Calculated properties

r2SCAN+rVV10 run on BaBe2O3 (space group R-3m) finished: formation energy = -2.89 eV atom⁻¹